rhombohedral Fe3ZnGe (space group R-3m, no. 166) was studied in DFT (r2SCAN), where its d ln M/d ln V equals 0.65 and its K equals 121 GPa.